DFT results

Formula  Symmetry  Case  Theory  Remark  γ_surf [J/m2]  observed
anti-CdI2-type Ti2O(10-10) surface  P-3m1  10.3 Å film  PET-OMat-S (machine-learned potential)  -  2.14  -
chalcopyrite CuTlSe2(110) surface  -  4.1 Å film  DFT (PBEsol)  -  0.31  -
Pt(110) surface  -  12.6 Å film  MACE-MPA-0 (machine-learned potential)  -  2.07  Pt (Fm-3m): mean surface energy = 2.28 J/m² (at the melting point)
hcp Ag  P63/mmc  (0001) surface, 12.0 Å film  SCC-DFTB (tight binding)  -  1.08  Ag (Fm-3m): mean surface energy = 1.1 J/m²
Sc2AlN3  C2/m  (100) surface, 4.6 Å film  DFT (r2SCAN)  doubtful: it includes the strain energy of another functional's geometry  3.37  -
hexagonal TaGe2(0001) surface  P6_222  13.6 Å film  optB88-vdW  doubtful: it includes the strain energy of another functional's geometry  1.70  -
monoclinic NiZnS4(010) surface  P2_1/c  5.7 Å film  DFT (r2SCAN)  -  0.31  -
marcasite-type RuAs2(100) surface  -  5.5 Å film  PET-OMat-S (machine-learned potential)  -  1.80  -
zincblende ZnS(110) surface  F-43m  7.6 Å film  DFT (PBE)  doubtful: it includes the strain energy of another functional's geometry  0.41  -
θ-Al2Cu(100) surface  I4/mcm  11.9 Å film  PET-OMAD-S (machine-learned potential)  -  1.47  -
rhombohedral AuGaTe2(11-20) surface  R3m  8.9 Å film  DFT (PBEsol)  -  0.16  -
LaLuO3  P3m1  (11-20) surface, 5.6 Å film  DFT (PBEsol)  -  1.27  -